Computed values

At the DFT-HSE06 level, tetragonal CaPbTi₂O₆ in P4mm shows a calculated lowest direct bandgap of 3.724 eV.
At the B3LYP level, HfSSe in P2/m (+3% biaxial strain in the (100) plane, other dimensions held) shows a calculated lowest direct bandgap of 2.071 eV.
According to EAM (force field), Ag3Cu4Al5 in Cmm2 (at 10 GPa) has an atomic volume of 14.5 Å³ per atom.
At the DFT-PBEsol level, monoclinic TiGe₂O₆ in C2 (biaxially strained by +2.25% in the (001) plane, cell otherwise fixed) shows a ⟨dNN⟩ of 1.754 angstrom, a smallest first-neighbour distance of titanium of 1.804 angstrom and a distance from titanium to the furthest atom in its first coordination sphere of 1.808 angstrom.
According to DFT-HSE06, monoclinic ordered PbS₀.₈₇₅Se₀.₁₂₅ in P2/m (-1.5% biaxial strain parallel to (001)) has a calculated lowest direct bandgap of 0.674 eV.
At the DFT-PBE level, monoclinic SnWO₅ in Pm (under 12 GPa) shows an atomic volume of 12.6 Å³ per atom.
In the lab, Ge (diamond, Fd-3m) at ambient pressure shows a bulk modulus of 77.2 GPa (298 K). At the r²SCAN+rVV10 level, diamond-cubic Ge in Fd-3m (at 1.5 GPa) shows a K0 of 82 GPa.
At the DFT-PBE level, SnCSi2O8 in P3 shows a me* of 0.82 m₀.
At the rVV10 level, orthorhombic Ca₂BiTaO₆ in Pmm2 (remark: doubtful) shows a reciprocal of the direction-averaged inverse hole effective mass of 1.223 m₀.
According to DFT-PBE, LaLuAl2O6 in R32 has a reciprocal of the direction-averaged inverse hole effective mass of 0.934 m₀.
According to DFT-PBE, trigonal Ga₅AlN₆ in P31m has a lattice parameter a of 5.546 angstrom, a unit-cell parameter c of 5.210 angstrom, a ρ of 5.498 g/cm³, a ⟨dNN⟩ of 1.940 angstrom, a smallest first-neighbour distance of nitrogen of 1.905 angstrom and a distance from nitrogen to the furthest atom in its first coordination sphere of 1.978 angstrom.
At the DFT-HSE06 level, Mn2SbBr in P3m1 (remark: doubtful: differences from other cells or methods may come from unequal k-meshes, smearings or other settings) shows a largest atomic spin magnetic moment of 4.173 μ_B.
At the PET-MAD-S 1.6 (machine-learned potential) level, merenskyite (PdTe₂) (under 3 GPa) (remark: without LO-TO splitting) shows a maximum zone-center phonon frequency (no LO-TO splitting) of 183 cm-1.
According to DFT-PBEsol, monoclinic Hg₄Zn₄S₅Se₃ in Cm (remark: doubtful: the gap is so narrow that the bands may be inverted) has a reciprocal of the direction-averaged inverse hole effective mass of 0.118 m₀.
According to DFT-PBEsol, orthorhombic ZrGe₂SiO₈ in Cmmm (+1.6% biaxial strain parallel to (001)) has a calculated Eg of 2.08 eV.
At the DFT-PBE level, hexagonal TaVN₂ in P6̄m2 shows a C44 of 226.6 GPa, a Voigt-Reuss-Hill Poisson ratio ν_VRH of 0.208, a polycrystalline longitudinal sound velocity of 7.681 km/s, an isotropic aggregate VS of 4.663 km/s and a Debye characteristic temperature from elastic data of 714.0 K.
At the DFT-r2SCAN level, tetragonal SbTiO₃ in P4mm (remark: not the ground state; doubtful: it includes the strain energy of another functional's geometry) shows a heat of formation of -2.16 eV per atom.
At the DFT-PBE level, a 2D form of ordered HfS₁.₂₅Se₀.₇₅ shows an E_vac − E_VBM of 5.83 eV.
At the PET-MAD-S 1.6 (machine-learned potential) level, orthorhombic MgAgN in Pnma (uniaxially strained by +0.8% along [100]) shows an atomic volume of 13.3 Å³ per atom.
According to DFT-PBE, LaSc4InN6 in C2/m has a reciprocal of the direction-averaged inverse hole effective mass of 0.492 m₀.
At the DFT-PBE level, rhombohedral TiBiSc₂O₆ in R32 (under 6 GPa) shows a largest atomic spin magnetic moment of 0.287 μ_B.
According to DFT-PBEsol, ferroelectric NaNO₂ (uniaxially strained by +0.8% along [010]) has a strain energy of 0.091 meV/atom and a uniaxial stress (tension positive) of 0.416 GPa.
At the SevenNet-0 (machine-learned potential) level, tetragonal YGaN₂ in P4/mmm shows a heat of formation of -0.82 eV per atom.
According to DFT-PBE, Fe4Co in R-3m has an atomic volume of 11.6 Å³ per atom.